Computed values

Q: What does r2SCAN give for the (001) surface of Fe2MnAl in I4mm (ending in MnAl over 2 Fe)?
A: The work function is 4.53 eV.

Q: What does r2SCAN give for the (110) facet of Sc8As4S3 in C2/m, no. 12 (terminated by 3 Sc (out of 4 Sc), with As2S2 beneath)?
A: The work function is 3.00 eV.

Task: estimate the r2SCAN result for the (0001) facet of ZnTi3N2 in P6_3/mmc, no. 194 (Ti-terminated, with N beneath).
Answer: work function 4.82 eV

Q: What does r2SCAN give for the (001) facet of La4Pd3Si in Pmm2, no. 25 (La-terminated, with Pd, Pd, La and La beneath)?
A: The work function is 2.56 eV.

Task: estimate the r2SCAN result for the (10-11) facet of Nb5Si3B in P6_3/mcm, no. 193 (Nb2B-terminated, with NbSi beneath).
Answer: work function 3.96 eV

Q: What does r2SCAN give for the (10-11) surface of Sc3As2Te in P63/mmc (ending in Te (out of AsTe) over Sc (out of 3 Sc), Sc, As (out of AsTe), Sc, As, AsTe and 3 Sc)?
A: The work function is 3.80 eV.

Q: What does r2SCAN give for the (111) facet of Ir2Al9 in P2_1/c, no. 14 (Al-terminated, with Al and 2 Al beneath)?
A: The work function is 4.22 eV.

Task: estimate the r2SCAN result for the (021) surface of YSn2 in Cmcm (ending in Sn over Sn and Y).
Answer: work function 4.35 eV

Task: estimate the r2SCAN+rVV10 result for the (001) facet of Ta5S8 in C2/m, no. 12 (TaS-terminated, with S beneath).
Answer: work function 4.63 eV

Task: estimate the r2SCAN result for the (001) facet of La5Ru2 in C2/c, no. 15 (terminated by half a plane of La, with La and La beneath).
Answer: work function 2.49 eV

Q: What does r2SCAN give for the (111) facet of WMo3 in Fm-3m, no. 225 (Mo-terminated, with W beneath)?
A: The work function is 4.11 eV.

Q: What does r2SCAN give for the (100) facet of SnGe3 in P-4m2, no. 115 (terminated by 2 Ge, with SnGe beneath)?
A: The work function is 4.60 eV.